Calculations on Sr2Ni3 (P-3m1, #164) with PET-OMat-S (machine-learned potential) yield a mean atomic volume of 24.6 Å^3/atom.